| Formula | Space group | System | lab value | Theory | Remark | Result |
|---|---|---|---|---|---|---|
| L12 GeNi3 | - | - | - | WC | - | N(E) within ~0.4 eV of E_F 0.680 states/eV per atom |
| BaSe2O5 (barium pyroselenite) | C2/c | - | - | SevenNet-l3i5+D3(BJ) (machine-learned potential) | without LO-TO splitting | top zone-centre optical mode 834 cm^-1 |
| Al6AsGa2N6P | Cm | - | - | mBEEF | doubtful: it includes the strain energy of another functional's geometry | ΔH_f -0.91 eV atom⁻¹ |
| Co4IrRh2 | Imm2 | - | - | GGA-PBEsol | - | calculated E_gap 0.00 eV |
| CuSnZr | P31m | neutral tin antisite on the zirconium site (Sn_Zr), 27-atom supercell, referenced to the pure elements | - | HSE | doubtful: it includes the strain energy of another functional's geometry | E_f 2.00 eV |
| C3N2Ti8 | C2/m | neutral missing titanium atom (V_Ti) (next to 2 C and 1 N), 26-atom supercell, referenced to the pure elements | - | DFT-LDA | doubtful: it includes the strain energy of another functional's geometry | E_f 4.46 eV |
| Ag2F7K3 | Ccce | gold-for-silver substitution (Au_Ag), 1/4 substitution | - | GGA-PBEsol | doubtful | substitution energy E_sub 0.96 eV |
| La8P4SSe2 | C2/m | - | - | HSE | - | V/N 28.9 Å3/atom |
| ZrSbSe | Immm | (100) surface, 9.4 Å film | - | PET-OMAD-S (machine-learned potential) | - | E_surf 1.08 J m-2 |
| CaGe2Zn3 | C2/m | - | - | vdW-DF3-opt2 | - | N(E) within ~0.4 eV of E_F 0.244 states/eV per atom |
| HfN2Nb | P-6m2 | bismuth-for-niobium substitution (Bi_Nb) (site 1 of 2), 1/12 substitution | - | r²SCAN | - | lattice parameter a 3.079 Å; lattice constant c 16.59 Å; average of the 6 shortest interatomic distances from the doping site 2.421 Å; per-atom volume change ΔV/V_0 2.029 % |
| Bi2OS2 | P4/nmm | carbon-for-sulfur substitution (C_S) (4-fold site), 12.5% C-doped | - | rVV10 | doubtful: the moment doesn't fit the electron count, so bands are partly filled on this k-mesh | net spin magnetic moment per cell 1 μ_B; maximum site-projected spin moment 0.701 μ_B |
| AlC3Y3 | Pmma | cadmium-for-aluminum substitution (Cd_Al), 1/4 substitution | - | HSE | - | N(E) within ~0.4 eV of E_F 0.245 states/eV per atom |
| Ag3Al4 | R3 | - | - | r²SCAN | - | lattice parameter a 7.484 Å; lattice constant c 7.122 Å |
| H4SeSr4Te | P2/m | - | - | r²SCAN | - | V/N 21.6 Å3/atom |
| CsHg2InSe4 | I222 | (010) surface, 12.6 Å film | - | WC | - | ionization potential (IP) 5.59 eV |
| Cu2GeS3 | Cmc21 | (110) surface, 11.1 Å film | - | r2SCAN+rVV10 | - | E_surf 0.59 J m-2 |
| Ba3O9PbSn2 | P-3m1 | - | - | HSE | - | calculated max. energy gap near E_F 1.334 eV; calculated energy of the lowest unoccupied state relative to the highest occupied state 1.334 eV |
| B2NRh2Sr | I4/mmm | neutral boron antisite on the nitrogen site (B_N), periodic cell with 30 atoms | - | r2SCAN+SOC | - | N(E) within ~0.4 eV of E_F 0.304 states/eV per atom |
| beta-nickelous oxalate | - | - | - | PBEsol+SOC | not the ground state | maximum site-projected spin moment 1.605 μ_B; magnitude of the largest atomic orbital magnetic moment 0.147 μ_B |
| ZnSiN2 (zinc silicon nitride) | I-42d | - | ZnSiN2 (Pna21): refractive index = 2.179 (film, at 676.4 nm, in the basal plane, TE min guided mode, assumed to be n_x) | G0W0+BSE | - | BSE refractive index at 589 nm 2.318 |
| S3SnSr2(001) slab | C2/c | film thickness 15.9 Å | - | r²SCAN | - | ionization potential (IP) 3.68 eV |
| Al2IrZr | Cmcm | - | - | r²SCAN | - | crystal density 8.233 g cm⁻³; avg. NN distance r_NN 2.571 Å; lattice parameter a 4.163 Å; b lattice parameter 9.722 Å; lattice constant c 6.725 Å; avg. distance from Al to its 12 NNs 2.895 Å |
| CaFe4La3O12 | Pm | neutral missing oxygen atom (V_O) (site 2 of 8), periodic cell with 40 atoms | - | PBEsol+DMFT | - | maximum long-time d-shell magnetic moment in the paramagnetic phase 4.613 μ_B; maximum short-time (τ = 0) d-shell moment 4.650 μ_B |